First-principles data

tetragonal CaRuGe (P4/nmm, tetragonal) by DFT-r2SCAN → plasma frequency 2.19 eV, rms Fermi velocity 3.38 ×10⁵ m/s, resistivity times mean free path 37.2 ×10⁻¹⁶ Ω m², lowest plasma frequency 1.06 eV, highest plasma frequency 2.58 eV, resistivity times mean free path along best axis 27.7 ×10⁻¹⁶ Ω m²